Computed values

When a Ga atom (bonded to 4 O; 2.55 Å from the defect) at interstitial H (charge +1; as a hydroxyl; nearest metals Ga at 2.4 Å, Ga at 2.5 Å, Ga at 2.6 Å, In at 2.8 Å and Ga at 2.8 Å) in amorphous indium-gallium oxide (1:5 In:Ga) is calculated with LAK on r²SCAN geometries (remark: such values missed their lab check; a learned potential made the glass), the ⁷¹Ga NMR quadrupolar coupling parameter C_Q is 16.8 MHz.
We ran LAK on r²SCAN geometries on a Ga atom (bonded to 5 O; 3.19 Å from the defect) at an O vacancy (charge +2; the missing O was bonded to 4 Ga; nearest metals Ga at 2.0 Å, Ga at 2.1 Å, Ga at 2.5 Å, Ga at 2.7 Å and Ga at 3.1 Å) in amorphous Ga2O3 (remark: such values missed their lab check; a learned potential made the glass) and found that its ⁷¹Ga NMR quadrupolar coupling parameter C_Q is -12.4 MHz.
When a Ga atom (bonded to 4 O at 1.80 to 1.87 Å) in amorphous In-Ga-Zn oxide (In:Ga:Zn = 1:4:1) (defect-free, quenched sample 7) is calculated with HSE06 on r²SCAN geometries (remark: such values missed their lab check; a learned potential made the glass), the ⁷¹Ga NMR quadrupolar coupling parameter C_Q is -18.9 MHz.
When a Ga atom (bonded to 4 O; 3.31 Å from the defect) at an O vacancy with one H 2.9 Å away (charge -1; as H on metal; the missing O was bonded to 3 Ga; the metals nearest to the vacant site are Ga at 1.6 Å, Ga at 1.6 Å, Ga at 2.1 Å, Ga at 3.4 Å and Ga at 3.4 Å) in amorphous gallium-zinc oxide (5:1 Ga:Zn) is calculated with DFT (r2SCAN) (remark: such values missed their lab check; a learned potential made the glass; metals trap two of the electrons), the ⁷¹Ga NMR quadrupolar coupling parameter C_Q is 11.4 MHz and the η (EFG) is 0.74.
We ran HSE06 on r²SCAN geometries on a Ga atom (bonded to 4 O; 3.94 Å from the defect) at interstitial H (charge +1; as a hydroxyl; nearest metals Zn at 2.3 Å, Zn at 2.4 Å, Ga at 2.5 Å, Zn at 2.5 Å and Zn at 2.5 Å) in amorphous gallium-zinc oxide (1:2 Ga:Zn) (remark: such values missed their lab check; a learned potential made the glass; the sign means little, as η is near 1) and found that its ⁷¹Ga NMR quadrupolar coupling parameter C_Q is -7.8 MHz.
When a Ga atom (bonded to 5 O; to 6 O without the defect; 3.49 Å from the defect) at interstitial H (charge -1; as a hydroxyl; nearest metals In at 2.4 Å, In at 2.6 Å, In at 2.8 Å, In at 2.8 Å and In at 3.5 Å) in amorphous indium-gallium oxide (3:1 In:Ga) is calculated with DFT (r2SCAN) (remark: such values missed their lab check; a learned potential made the glass; it may ionize in a larger cell; metals trap two of the electrons, and in HSE06 such forms are almost never as stable as charge +1; includes a lasting rearrangement of the glass), the ⁷¹Ga NMR quadrupolar coupling parameter C_Q is -21.3 MHz and the η (EFG) is 0.40.
When a Ga atom (bonded to 4 O; 3.51 Å from the defect) at an O vacancy with one H 2.8 Å away (charge -1; as H on metal; the missing O was bonded to 2 Ga and 1 Zn; the metals nearest to the vacant site are Ga at 1.5 Å, Ga at 1.5 Å, Zn at 2.6 Å, Ga at 3.5 Å and Zn at 3.5 Å) in amorphous gallium-zinc oxide (2:1 Ga:Zn) is calculated with DFT (r2SCAN) (remark: such values missed their lab check; a learned potential made the glass; metals trap two of the electrons), the ⁷¹Ga NMR quadrupolar coupling parameter C_Q is 9.1 MHz and the η (EFG) is 0.19.
We ran DFT (r2SCAN) on a Ga atom (bonded to 4 O at 1.82 to 1.86 Å) (the higher in coupling of 2 such) in amorphous In-Ga-Zn-O (In:Ga:Zn = 2:1:2) (quenched structure 5, no defects) (remark: such values missed their lab check; a learned potential made the glass) and found that its ⁷¹Ga NMR quadrupolar coupling parameter C_Q is 13.5 MHz and its η (EFG) is 0.67.
When a Ga atom (bonded to 5 O; 3.95 Å from the defect) at interstitial H (charge -1; as H on metal; nearest metals Ga at 1.7 Å, In at 1.9 Å, In at 2.9 Å, In at 3.2 Å and Ga at 3.6 Å) in amorphous indium-gallium oxide (2:1 In:Ga) is calculated with HSE06 on r²SCAN geometries (remark: such values missed their lab check; a learned potential made the glass; usually not the lowest form at this charge), the ⁷¹Ga NMR quadrupolar coupling parameter C_Q is 10.9 MHz.
We ran LAK on r²SCAN geometries on a Ga atom (bonded to 4 O; 2.38 Å from the defect) at interstitial H (charge +1; as a hydroxyl; nearest metals Ga at 2.4 Å, Ga at 2.5 Å, In at 2.6 Å, Ga at 2.9 Å and In at 3.3 Å) in amorphous indium-gallium oxide (1:2 In:Ga) (remark: such values missed their lab check; a learned potential made the glass; includes a lasting rearrangement of the glass) and found that its ⁷¹Ga NMR quadrupolar coupling parameter C_Q is 8.9 MHz.
We ran DFT (r2SCAN) on a Ga atom (bonded to 4 O; 3.97 Å from the defect) at an O vacancy with one H 2.6 Å away (charge -1; as H on metal; the missing O was bonded to 2 In and 1 Ga; the metals nearest to the vacant site are Ga at 1.6 Å, In at 1.9 Å, In at 2.0 Å, Ga at 3.6 Å and In at 3.7 Å) in amorphous In-Ga oxide (In:Ga = 1:1) (remark: such values missed their lab check; a learned potential made the glass; metals trap two of the electrons, and in HSE06 such forms are almost never as stable as charge +1) and found that its ⁷¹Ga NMR quadrupolar coupling parameter C_Q is -20.4 MHz and its η (EFG) is 0.59.
We ran LAK on r²SCAN geometries on a Ga atom (bonded to 4 O; 2.86 Å from the defect) at interstitial H (charge +1; as a hydroxyl; nearest metals Ga at 2.3 Å, Ga at 2.5 Å, Ga at 2.5 Å, Ga at 2.9 Å and Zn at 3.0 Å) in amorphous In-Ga-Zn oxide (In:Ga:Zn = 2:3:1) (remark: such values missed their lab check; a learned potential made the glass; includes a lasting rearrangement of the glass) and found that its ⁷¹Ga NMR quadrupolar coupling parameter C_Q is -24.7 MHz.